Computed values

| formula | symmetry | functional | surface energy σ [J/m^2] |
|---|---|---|---|
| Cs₂In₇Sb(001) surface | #115 | r²SCAN | 0.4 |